Relaxed structures from a DFT study of a neutral Sc atom on Ga's site in clean GaN(11-20)

They can include metastable forms and reference structures, such as a clean host or a free molecule. Learned potentials proposed many of the starting structures, and made any amorphous part.

A slab (Ga63H16N64Sc), relaxed in r2SCAN+rVV10 with the first 32 atoms held:
144
Lattice="11.0051 0 0 0 10.3482 0 0 0 25" pbc="T T F"
H 1.093 2.071 6
H 6.595 2.071 6
H 4.41 4.658 6
H 9.912 4.658 6
H 1.093 7.245 6
H 6.595 7.245 6
H 4.41 9.832 6
H 9.912 9.832 6
H 4.145 2.281 6.458
H 9.648 2.281 6.458
H 1.357 4.868 6.458
H 6.86 4.868 6.458
H 4.145 7.455 6.458
H 9.648 7.455 6.458
H 1.357 10.042 6.458
H 6.86 10.042 6.458
Ga 3.668 0 7.284
Ga 9.171 0 7.284
N 3.668 1.949 7.284
N 9.171 1.949 7.284
Ga 1.834 2.587 7.284
Ga 7.337 2.587 7.284
N 1.834 4.536 7.284
N 7.337 4.536 7.284
Ga 3.668 5.174 7.284
Ga 9.171 5.174 7.284
N 3.668 7.123 7.284
N 9.171 7.123 7.284
Ga 1.834 7.761 7.284
Ga 7.337 7.761 7.284
N 1.834 9.71 7.284
N 7.337 9.71 7.284
Ga 0.894 0.029 8.865
Ga 6.396 0.029 8.865
N 0.937 1.974 8.891
N 6.439 1.974 8.891
Ga 4.609 2.617 8.864
Ga 10.111 2.617 8.864
N 4.566 4.562 8.893
N 10.069 4.562 8.891
Ga 0.894 5.204 8.865
Ga 6.396 5.204 8.866
N 0.937 7.149 8.892
N 6.439 7.149 8.892
Ga 4.609 7.79 8.865
Ga 10.111 7.791 8.865
N 4.566 9.735 8.892
N 10.069 9.735 8.891
N 9.18 1.977 10.45
Ga 3.66 0.027 10.472
Ga 9.162 0.027 10.471
N 3.677 1.977 10.45
Ga 1.843 2.615 10.471
Ga 7.345 2.616 10.471
N 1.825 4.564 10.452
N 7.327 4.565 10.453
Ga 3.661 5.202 10.475
Ga 9.162 5.202 10.471
N 3.678 7.151 10.453
N 9.18 7.151 10.451
Ga 1.843 7.789 10.473
Ga 7.345 7.788 10.474
N 1.825 9.738 10.452
N 7.328 9.738 10.452
Ga 0.913 0.027 12.046
Ga 6.417 0.026 12.047
Ga 4.59 2.615 12.044
Ga 10.091 2.614 12.043
Ga 0.914 5.201 12.047
Ga 4.591 7.787 12.048
Ga 10.092 7.787 12.046
N 0.921 1.976 12.056
N 6.424 1.976 12.055
N 4.582 4.563 12.06
N 10.084 4.563 12.055
Ga 6.416 5.201 12.053
N 0.922 7.15 12.058
N 6.425 7.151 12.059
N 4.582 9.737 12.057
N 10.084 9.737 12.056
Ga 3.669 0.025 13.647
Ga 9.17 0.025 13.645
N 3.67 1.974 13.633
N 9.17 1.976 13.633
Ga 1.837 2.613 13.644
Ga 7.334 2.619 13.645
N 1.838 4.562 13.635
N 7.327 4.568 13.645
Ga 9.164 5.197 13.644
N 3.671 7.148 13.638
N 9.173 7.148 13.636
Ga 1.838 7.786 13.649
N 1.834 9.736 13.637
N 7.336 9.733 13.638
Ga 3.674 5.198 13.656
Ga 7.336 7.782 13.654
Ga 0.917 0.027 15.215
Ga 6.412 0.018 15.215
N 0.932 1.979 15.235
N 6.421 1.97 15.228
Ga 4.588 2.619 15.207
Ga 10.1 2.613 15.203
N 10.096 4.564 15.223
Ga 0.926 5.206 15.214
N 0.933 7.157 15.241
N 6.428 7.158 15.243
Ga 4.591 7.786 15.218
Ga 10.098 7.791 15.209
N 4.573 9.737 15.236
N 10.082 9.741 15.233
N 4.569 4.567 15.252
Ga 6.409 5.205 15.255
N 3.663 1.958 16.818
N 9.172 1.962 16.816
Ga 7.357 2.618 16.827
N 1.834 4.564 16.838
N 7.35 4.551 16.808
Ga 9.154 5.196 16.825
N 9.171 7.145 16.821
N 3.674 7.15 16.84
N 1.837 9.728 16.837
N 7.336 9.733 16.838
Ga 3.66 0.01 16.874
Ga 9.155 0.017 16.862
Ga 1.85 2.619 16.866
Ga 3.682 5.207 16.907
Ga 1.855 7.779 16.881
Ga 7.34 7.764 16.887
Ga 0.734 0.155 18.201
Ga 6.254 0.181 18.211
Ga 4.734 2.74 18.185
Ga 10.258 2.735 18.19
Ga 0.714 5.316 18.203
Ga 4.808 7.893 18.2
Ga 10.267 7.913 18.195
N 0.922 1.968 18.415
N 6.442 2.013 18.428
N 4.595 4.548 18.428
N 10.029 4.549 18.427
N 0.92 7.124 18.424
N 6.438 7.064 18.415
N 4.6 9.716 18.416
N 10.073 9.722 18.419
Sc 6.505 5.1 18.647

A slab (Ga63H16N64Sc), relaxed in r2SCAN+rVV10 with the first 32 atoms held:
144
Lattice="11.0051 0 0 0 10.3482 0 0 0 25" pbc="T T F"
H 1.093 2.071 6
H 6.595 2.071 6
H 4.41 4.658 6
H 9.912 4.658 6
H 1.093 7.245 6
H 6.595 7.245 6
H 4.41 9.832 6
H 9.912 9.832 6
H 4.145 2.281 6.458
H 9.648 2.281 6.458
H 1.357 4.868 6.458
H 6.86 4.868 6.458
H 4.145 7.455 6.458
H 9.648 7.455 6.458
H 1.357 10.042 6.458
H 6.86 10.042 6.458
Ga 3.668 0 7.284
Ga 9.171 0 7.284
N 3.668 1.949 7.284
N 9.171 1.949 7.284
Ga 1.834 2.587 7.284
Ga 7.337 2.587 7.284
N 1.834 4.536 7.284
N 7.337 4.536 7.284
Ga 3.668 5.174 7.284
Ga 9.171 5.174 7.284
N 3.668 7.123 7.284
N 9.171 7.123 7.284
Ga 1.834 7.761 7.284
Ga 7.337 7.761 7.284
N 1.834 9.71 7.284
N 7.337 9.71 7.284
Ga 0.893 0.029 8.865
Ga 6.397 0.029 8.866
N 0.936 1.974 8.891
N 6.439 1.974 8.89
Ga 4.609 2.617 8.864
Ga 10.111 2.616 8.866
N 4.566 4.562 8.891
N 10.068 4.562 8.893
Ga 0.893 5.204 8.864
Ga 6.397 5.204 8.866
N 0.936 7.149 8.891
N 6.439 7.149 8.892
Ga 4.609 7.791 8.865
Ga 10.111 7.791 8.866
N 4.566 9.736 8.892
N 10.068 9.736 8.893
Ga 3.66 0.028 10.472
Ga 9.161 0.027 10.474
N 3.677 1.977 10.45
N 9.18 1.977 10.453
Ga 1.842 2.614 10.47
Ga 7.346 2.616 10.469
N 1.825 4.564 10.451
N 7.328 4.565 10.453
Ga 3.66 5.202 10.471
Ga 9.162 5.202 10.474
N 3.677 7.151 10.451
N 9.18 7.151 10.453
Ga 1.842 7.789 10.471
Ga 7.345 7.789 10.474
N 1.825 9.738 10.451
N 7.327 9.738 10.454
Ga 0.911 0.026 12.045
Ga 4.593 2.613 12.044
Ga 10.089 2.613 12.05
Ga 0.912 5.201 12.044
Ga 6.417 5.201 12.05
Ga 4.59 7.789 12.045
Ga 10.09 7.788 12.05
Ga 6.417 0.029 12.05
N 0.918 1.975 12.053
N 6.428 1.977 12.05
N 4.583 4.562 12.054
N 10.082 4.562 12.06
N 0.919 7.15 12.055
N 6.424 7.15 12.059
N 4.582 9.738 12.057
N 10.081 9.737 12.061
Ga 3.666 0.026 13.646
N 3.666 1.975 13.629
N 9.174 1.978 13.648
Ga 1.838 2.612 13.637
Ga 7.332 2.611 13.649
N 1.833 4.562 13.633
N 7.333 4.565 13.645
Ga 3.669 5.199 13.644
N 3.669 7.148 13.632
N 9.171 7.146 13.641
Ga 1.834 7.784 13.645
N 1.831 9.734 13.634
N 7.335 9.736 13.643
Ga 9.168 0.026 13.654
Ga 9.17 5.196 13.653
Ga 7.338 7.788 13.65
Ga 0.908 0.026 15.21
Ga 6.403 0.02 15.219
N 0.946 1.976 15.227
N 6.398 1.959 15.204
Ga 4.584 2.615 15.21
Ga 10.119 2.613 15.22
N 4.581 4.567 15.231
N 10.078 4.568 15.245
Ga 0.912 5.2 15.211
Ga 6.417 5.221 15.224
N 0.924 7.15 15.233
N 6.431 7.175 15.246
Ga 4.588 7.789 15.21
Ga 10.093 7.787 15.218
N 4.567 9.736 15.237
N 10.076 9.733 15.239
N 3.674 1.966 16.83
N 1.836 4.546 16.821
N 3.658 7.128 16.812
N 9.176 7.165 16.85
N 1.827 9.727 16.82
Ga 3.642 0.019 16.863
Ga 9.189 0 16.893
N 9.307 1.929 16.859
Ga 1.862 2.6 16.86
N 7.339 4.635 16.852
Ga 3.652 5.186 16.857
Ga 9.168 5.217 16.886
Ga 1.848 7.782 16.86
Ga 7.347 7.8 16.893
N 7.33 9.771 16.873
Sc 7.36 2.566 16.973
Ga 0.766 0.148 18.224
Ga 10.359 2.733 18.233
Ga 0.76 5.323 18.207
Ga 6.219 5.35 18.224
Ga 4.726 7.891 18.205
Ga 10.29 7.909 18.227
Ga 6.183 0.109 18.283
Ga 4.69 2.719 18.284
N 4.559 4.547 18.416
N 10.1 4.539 18.426
N 0.952 7.13 18.422
N 6.41 7.161 18.441
N 4.509 9.691 18.426
N 10.105 9.715 18.45
N 1.016 1.954 18.46
N 6.315 1.908 18.596

A slab (Ga63H16N64Sc), relaxed in r2SCAN+rVV10 with the first 32 atoms held:
144
Lattice="11.0051 0 0 0 10.3482 0 0 0 25" pbc="T T F"
H 1.093 2.071 6
H 6.595 2.071 6
H 4.41 4.658 6
H 9.912 4.658 6
H 1.093 7.245 6
H 6.595 7.245 6
H 4.41 9.832 6
H 9.912 9.832 6
H 4.145 2.281 6.458
H 9.648 2.281 6.458
H 1.357 4.868 6.458
H 6.86 4.868 6.458
H 4.145 7.455 6.458
H 9.648 7.455 6.458
H 1.357 10.042 6.458
H 6.86 10.042 6.458
Ga 3.668 0 7.284
Ga 9.171 0 7.284
N 3.668 1.949 7.284
N 9.171 1.949 7.284
Ga 1.834 2.587 7.284
Ga 7.337 2.587 7.284
N 1.834 4.536 7.284
N 7.337 4.536 7.284
Ga 3.668 5.174 7.284
Ga 9.171 5.174 7.284
N 3.668 7.123 7.284
N 9.171 7.123 7.284
Ga 1.834 7.761 7.284
Ga 7.337 7.761 7.284
N 1.834 9.71 7.284
N 7.337 9.71 7.284
Ga 0.894 0.029 8.866
Ga 6.396 0.029 8.866
N 0.937 1.974 8.893
N 6.439 1.973 8.891
Ga 4.609 2.616 8.866
Ga 10.111 2.616 8.867
N 4.566 4.561 8.89
N 10.07 4.561 8.89
Ga 0.895 5.204 8.865
Ga 6.394 5.206 8.856
N 0.937 7.149 8.893
N 6.438 7.151 8.892
Ga 4.608 7.792 8.866
Ga 10.111 7.791 8.867
N 4.565 9.736 8.893
N 10.068 9.736 8.894
N 1.829 4.563 10.449
N 7.327 4.564 10.429
Ga 3.66 0.028 10.475
Ga 9.162 0.028 10.476
N 3.679 1.977 10.454
N 9.18 1.978 10.456
Ga 1.844 2.614 10.474
Ga 7.344 2.615 10.471
Ga 3.662 5.201 10.472
Ga 9.161 5.199 10.47
N 3.678 7.151 10.453
N 9.18 7.15 10.455
Ga 1.843 7.79 10.474
Ga 7.345 7.789 10.474
N 1.825 9.739 10.453
N 7.327 9.737 10.453
Ga 0.913 0.025 12.05
Ga 6.412 0.025 12.047
N 10.097 4.562 12.047
Ga 0.915 5.203 12.039
Ga 6.422 5.2 12.022
N 0.923 1.973 12.059
N 6.42 1.97 12.054
Ga 4.588 2.615 12.051
Ga 10.096 2.614 12.051
N 4.579 4.566 12.062
N 0.922 7.152 12.059
N 6.426 7.153 12.062
Ga 4.588 7.785 12.051
Ga 10.092 7.788 12.051
N 4.578 9.733 12.061
N 10.083 9.736 12.061
N 7.389 4.53 13.549
Ga 3.662 0.023 13.65
N 3.663 1.969 13.636
N 9.188 1.969 13.649
Ga 7.353 2.594 13.634
N 1.806 4.562 13.637
Ga 3.638 5.197 13.648
Ga 9.194 5.197 13.638
N 3.667 7.152 13.645
N 9.174 7.151 13.646
N 1.827 9.735 13.644
N 7.335 9.757 13.645
Ga 9.178 0.022 13.658
Ga 1.828 2.612 13.654
Ga 1.829 7.785 13.656
Ga 7.339 7.804 13.655
Ga 0.907 0.028 15.224
Ga 6.417 0.045 15.233
N 0.926 1.981 15.249
Ga 4.562 2.598 15.227
Ga 10.09 2.617 15.236
N 4.47 4.534 15.247
Ga 0.904 5.198 15.232
N 0.923 7.149 15.247
Ga 4.589 7.808 15.223
Ga 10.089 7.784 15.232
N 4.572 9.761 15.246
N 6.438 2.023 15.263
N 10.063 4.57 15.264
Sc 6.434 5.141 15.257
N 6.434 7.216 15.254
N 10.074 9.736 15.253
N 3.663 7.14 16.834
N 1.83 9.726 16.835
Ga 3.645 0.021 16.885
Ga 9.162 0.02 16.895
N 3.663 1.962 16.852
N 9.187 1.964 16.863
Ga 1.848 2.608 16.887
Ga 7.37 2.59 16.95
N 1.82 4.553 16.853
Ga 3.633 5.193 16.892
Ga 9.184 5.193 16.944
N 9.171 7.142 16.859
Ga 1.846 7.782 16.877
Ga 7.351 7.797 16.9
N 7.337 9.745 16.856
N 7.392 4.523 17.013
Ga 0.744 0.141 18.223
Ga 6.223 0.13 18.237
Ga 4.759 2.73 18.228
Ga 10.288 2.732 18.242
Ga 0.762 5.324 18.248
Ga 4.748 7.9 18.22
Ga 10.277 7.909 18.23
Ga 6.245 5.32 18.303
N 0.947 1.947 18.442
N 4.564 4.543 18.439
N 0.943 7.138 18.438
N 6.42 7.141 18.448
N 4.553 9.708 18.434
N 10.081 9.716 18.443
N 6.414 1.934 18.466
N 10.113 4.54 18.482

A slab (Ga63H16N64Sc), relaxed in r2SCAN+rVV10 with the first 32 atoms held:
144
Lattice="11.0051 0 0 0 10.3482 0 0 0 25" pbc="T T F"
H 1.093 2.071 6
H 6.595 2.071 6
H 4.41 4.658 6
H 9.912 4.658 6
H 1.093 7.245 6
H 6.595 7.245 6
H 4.41 9.832 6
H 9.912 9.832 6
H 4.145 2.281 6.458
H 9.648 2.281 6.458
H 1.357 4.868 6.458
H 6.86 4.868 6.458
H 4.145 7.455 6.458
H 9.648 7.455 6.458
H 1.357 10.042 6.458
H 6.86 10.042 6.458
Ga 3.668 0 7.284
Ga 9.171 0 7.284
N 3.668 1.949 7.284
N 9.171 1.949 7.284
Ga 1.834 2.587 7.284
Ga 7.337 2.587 7.284
N 1.834 4.536 7.284
N 7.337 4.536 7.284
Ga 3.668 5.174 7.284
Ga 9.171 5.174 7.284
N 3.668 7.123 7.284
N 9.171 7.123 7.284
Ga 1.834 7.761 7.284
Ga 7.337 7.761 7.284
N 1.834 9.71 7.284
N 7.337 9.71 7.284
Ga 0.893 0.028 8.866
Ga 6.397 0.029 8.864
N 0.932 1.974 8.889
N 6.439 1.973 8.876
Ga 4.609 2.616 8.864
Ga 10.11 2.616 8.865
N 4.566 4.561 8.894
N 10.067 4.561 8.894
Ga 0.893 5.204 8.866
Ga 6.396 5.204 8.866
N 0.936 7.149 8.893
N 6.439 7.148 8.893
Ga 4.609 7.791 8.867
Ga 10.11 7.79 8.867
N 4.566 9.736 8.894
N 10.067 9.736 8.894
N 3.664 1.976 10.44
N 7.332 9.732 10.448
Ga 3.656 0.028 10.474
Ga 9.164 0.028 10.477
N 9.182 1.98 10.46
Ga 1.842 2.617 10.465
Ga 7.339 2.614 10.452
N 1.823 4.566 10.454
N 7.325 4.567 10.457
Ga 3.659 5.202 10.475
Ga 9.164 5.198 10.478
N 9.182 7.147 10.457
N 3.677 7.15 10.455
Ga 1.842 7.787 10.476
Ga 7.348 7.787 10.472
N 1.823 9.736 10.454
Ga 6.4 0.008 12.032
N 6.37 1.942 11.975
Ga 4.565 2.612 12.036
Ga 10.126 2.612 12.047
Ga 10.098 7.786 12.049
Ga 0.919 0.026 12.053
N 0.949 1.975 12.056
N 4.579 4.565 12.064
N 10.086 4.565 12.067
Ga 0.918 5.2 12.056
Ga 6.412 5.222 12.052
N 0.927 7.148 12.065
N 6.422 7.172 12.063
Ga 4.581 7.787 12.055
N 4.566 9.731 12.065
N 10.091 9.73 12.056
N 9.18 7.17 13.65
Ga 3.667 0.025 13.663
Ga 9.205 0.005 13.663
N 9.295 1.939 13.653
N 3.678 1.977 13.656
Ga 1.839 2.608 13.665
Sc 7.339 2.567 13.675
N 1.832 4.559 13.651
N 7.333 4.638 13.652
Ga 3.668 5.194 13.662
Ga 9.179 5.219 13.661
N 3.67 7.144 13.65
Ga 1.835 7.785 13.661
Ga 7.337 7.797 13.663
N 1.829 9.737 13.651
N 7.334 9.771 13.655
Ga 0.918 0.027 15.238
Ga 10.13 2.613 15.246
Ga 0.917 5.201 15.233
Ga 6.409 5.223 15.241
Ga 4.581 7.786 15.234
Ga 10.1 7.787 15.237
Ga 6.396 0.007 15.265
N 0.957 1.978 15.273
Ga 4.565 2.612 15.265
N 4.572 4.568 15.258
N 10.081 4.568 15.253
N 0.933 7.151 15.254
N 6.428 7.175 15.261
N 4.558 9.733 15.257
N 10.086 9.733 15.266
N 6.371 1.943 15.37
N 9.17 7.138 16.849
Ga 3.65 0.02 16.9
Ga 9.156 0.021 16.894
N 3.658 1.966 16.883
N 9.169 1.97 16.853
Ga 1.85 2.609 16.916
Ga 7.344 2.605 16.945
N 1.834 4.554 16.855
N 7.335 4.554 16.855
Ga 3.653 5.193 16.898
Ga 9.155 5.191 16.89
N 3.667 7.139 16.854
Ga 1.85 7.78 16.894
Ga 7.354 7.783 16.902
N 1.834 9.726 16.856
N 7.339 9.726 16.87
Ga 0.734 0.142 18.233
Ga 10.263 2.73 18.238
Ga 0.734 5.32 18.229
Ga 6.239 5.319 18.235
Ga 4.767 7.906 18.228
Ga 10.265 7.905 18.228
Ga 6.244 0.15 18.251
Ga 4.77 2.724 18.254
N 4.575 4.537 18.442
N 10.072 4.542 18.441
N 0.928 7.129 18.44
N 6.433 7.128 18.447
N 4.576 9.715 18.441
N 10.072 9.714 18.444
N 0.922 1.952 18.455
N 6.441 1.957 18.51

A slab (Ga63H16N64Sc), relaxed in r2SCAN+rVV10 with the first 32 atoms held:
144
Lattice="11.0051 0 0 0 10.3482 0 0 0 25" pbc="T T F"
H 1.093 2.071 6
H 6.595 2.071 6
H 4.41 4.658 6
H 9.912 4.658 6
H 1.093 7.245 6
H 6.595 7.245 6
H 4.41 9.832 6
H 9.912 9.832 6
H 4.145 2.281 6.458
H 9.648 2.281 6.458
H 1.357 4.868 6.458
H 6.86 4.868 6.458
H 4.145 7.455 6.458
H 9.648 7.455 6.458
H 1.357 10.042 6.458
H 6.86 10.042 6.458
Ga 3.668 0 7.284
Ga 9.171 0 7.284
N 3.668 1.949 7.284
N 9.171 1.949 7.284
Ga 1.834 2.587 7.284
Ga 7.337 2.587 7.284
N 1.834 4.536 7.284
N 7.337 4.536 7.284
Ga 3.668 5.174 7.284
Ga 9.171 5.174 7.284
N 3.668 7.123 7.284
N 9.171 7.123 7.284
Ga 1.834 7.761 7.284
Ga 7.337 7.761 7.284
N 1.834 9.71 7.284
N 7.337 9.71 7.284
Ga 6.398 5.205 8.848
Ga 0.894 0.028 8.868
Ga 6.392 0.027 8.864
N 0.938 1.972 8.893
N 6.433 1.967 8.887
Ga 4.606 2.618 8.869
Ga 10.115 2.617 8.866
N 4.561 4.566 8.9
N 10.083 4.561 8.881
Ga 0.894 5.207 8.859
N 0.938 7.152 8.894
N 6.44 7.154 8.898
Ga 4.605 7.789 8.87
Ga 10.111 7.792 8.867
N 4.562 9.733 8.896
N 10.067 9.736 8.894
N 7.38 4.531 10.364
Ga 3.653 0.027 10.475
Ga 9.17 0.027 10.48
N 3.669 1.972 10.451
N 9.194 1.972 10.46
Ga 1.835 2.615 10.478
Ga 7.359 2.597 10.455
N 1.797 4.564 10.452
Ga 3.624 5.201 10.474
Ga 9.184 5.2 10.46
N 3.674 7.154 10.462
N 9.181 7.154 10.459
Ga 1.837 7.789 10.481
Ga 7.347 7.811 10.478
N 1.818 9.738 10.46
N 7.328 9.76 10.458
Ga 0.911 0.027 12.06
Ga 6.414 0.04 12.062
N 0.922 1.978 12.071
N 6.424 2.013 12.074
Ga 4.554 2.595 12.061
Ga 10.091 2.615 12.062
N 4.46 4.529 12.073
N 10.073 4.567 12.075
Ga 0.907 5.198 12.063
Sc 6.416 5.154 12.07
N 0.921 7.148 12.07
N 6.424 7.224 12.073
Ga 4.58 7.809 12.061
Ga 10.09 7.784 12.061
N 10.082 9.734 12.07
N 4.572 9.759 12.07
Ga 3.661 0.023 13.672
Ga 9.177 0.023 13.668
N 3.661 1.969 13.667
N 9.186 1.969 13.659
Ga 1.827 2.612 13.671
Ga 7.352 2.593 13.7
N 1.805 4.562 13.67
Ga 3.634 5.198 13.68
Ga 9.194 5.198 13.697
N 3.666 7.152 13.655
N 9.173 7.152 13.66
Ga 1.828 7.786 13.666
Ga 7.339 7.807 13.676
N 1.826 9.735 13.654
N 7.335 9.758 13.661
N 7.39 4.528 13.771
Ga 0.909 0.027 15.237
Ga 6.41 0.026 15.246
Ga 4.589 2.616 15.239
Ga 10.096 2.616 15.244
Ga 4.589 7.785 15.237
Ga 10.092 7.79 15.242
N 0.927 1.977 15.263
N 6.424 1.973 15.277
N 4.574 4.57 15.262
N 10.09 4.566 15.286
Ga 0.911 5.205 15.255
Ga 6.421 5.201 15.284
N 0.927 7.156 15.261
N 6.431 7.156 15.265
N 4.572 9.736 15.258
N 10.076 9.74 15.262
Ga 3.651 0.023 16.893
Ga 9.153 0.022 16.897
N 3.668 1.969 16.855
N 9.169 1.969 16.858
Ga 1.85 2.608 16.897
Ga 7.35 2.609 16.912
N 1.839 4.554 16.863
N 7.335 4.555 16.901
Ga 3.655 5.195 16.904
Ga 9.155 5.194 16.914
N 3.667 7.14 16.854
N 9.168 7.141 16.858
Ga 1.849 7.783 16.895
Ga 7.35 7.783 16.905
N 1.834 9.729 16.851
N 7.335 9.728 16.86
Ga 0.738 0.145 18.23
Ga 6.236 0.144 18.237
Ga 4.762 2.731 18.238
Ga 10.27 2.732 18.237
Ga 0.741 5.319 18.241
Ga 4.759 7.91 18.232
Ga 10.269 7.907 18.233
Ga 6.235 5.323 18.267
N 0.932 1.954 18.444
N 0.931 7.13 18.443
N 4.566 9.719 18.443
N 10.075 9.717 18.443
N 6.429 1.952 18.457
N 4.567 4.541 18.456
N 10.08 4.541 18.459
N 6.426 7.136 18.455
